DFT results

formula & symmetry & case & method & result \\
\hline
V5Ge (0 1 0) surface & Cmmm & slab thickness = 18.4 Å & r2SCAN & density of electronic states g(E) within roughly 0.2 eV on either side of the Fermi level 0.931 states/eV per atom \\
Fe2Pd3Au (1 1 0) surface & P4/mmm & slab thickness = 3.9 Å & HSE06 & density of electronic states g(E) within roughly 0.2 eV on either side of the Fermi level 0.295 states/eV per atom; spin polarisation in the vicinity of the Fermi level -10.98 %; max. atomic spin moment ms 3.577 Bohr magnetons \\
Pt2Al3 & P-3m1 & - & vdW-DF-cx & density of electronic states g(E) within roughly 0.2 eV on either side of the Fermi level 0.173 states/eV per atom \\
SrMgZn (11-20) surface & P-6m2 & slab thickness = 9.6 Å & HSE06 & density of electronic states g(E) within roughly 0.2 eV on either side of the Fermi level 0.770 states/eV per atom \\
Ru2Co5 & R-3m & - & PBEsol & density of electronic states g(E) within roughly 0.2 eV on either side of the Fermi level 1.238 states/eV per atom; spin polarisation in the vicinity of the Fermi level -38.52 %; GH 128.3 GPa; isotropic Young's modulus in the Voigt–Reuss–Hill (VRH) scheme 329.7 GPa; C11 465.7 GPa; C12 169.5 GPa \\
SrIr2Si2 & - & (100)-oriented film, roughly 8 angstroms thick, using the ordered phase's crystallographic axes, outermost iridium atoms replaced by ruthenium & PBEsol & density of electronic states g(E) within roughly 0.2 eV on either side of the Fermi level 0.499 states/eV per atom \\
Hf2TaSe6 & R-3 & two-dimensional structure, 4-layer stack & v2-sregTM & density of electronic states g(E) within roughly 0.2 eV on either side of the Fermi level 0.421 states/eV per atom \\
MnFe2Ni2 (1 1 0) surface & P4/mmm & slab thickness = 6.9 Å & HSE06 & density of electronic states g(E) within roughly 0.2 eV on either side of the Fermi level 0.213 states/eV per atom; spin polarisation in the vicinity of the Fermi level 26.15 %; max. atomic spin moment ms 4.344 Bohr magnetons \\